At the HSE06 level, the N_O-P_Si associate in zircon-type ZrSiO4 (remark: N_O–P_Si(+6) may not be converged; N_O(+5) can rearrange into a lower defect; N_O(+5) may not be converged; the host may rearrange around N_O(+5)) shows a binding energy (EF at the VBM, isolated defects minus complex) of -2.23 eV.
According to r2SCAN+rVV10, a statistically disordered mixed crystal of Pt0.857Ti0.143Se2 in P-3m1, no. 164 has a cell volume per atom of 22 Å^3/atom.